First-principles data

According to ωB97M-V/SMD//B3LYP-D4 with no outer waters, [Mo(C$_2$H$_4$NO$_2$)(OH)$_3$(H$_2$O)] in aqueous solution (distorted octahedral, triplet, ligand bound by 1 amine N and 1 carboxyl O; ligand, in any protonation state: glycinate) has an IAO charge on Mo of 1.67 e, a glycinate ligand IAO charge of -0.43 e, a mean IAO partial charge on the OH ligands of -0.47 e, a total IAO partial charge of the H₂O ligand of 0.17 e, an intrinsic atomic orbital (IAO) charge of the most positive hydrogen of 0.439 e and an integrated spin density on Mo of 1.86.